Computed values

At the r²SCAN+rVV10 level, AgTe$_3$Ti in P2$_1$/m shows a V/N of 28 Å³/atom.

At the r²SCAN+rVV10 level, Fr$_2$I$_5$Na$_3$ in C2/m shows an occupation n_5p per I atom of 5.7 and an occupied I 5p band centre relative to the VBM of -0.83 eV.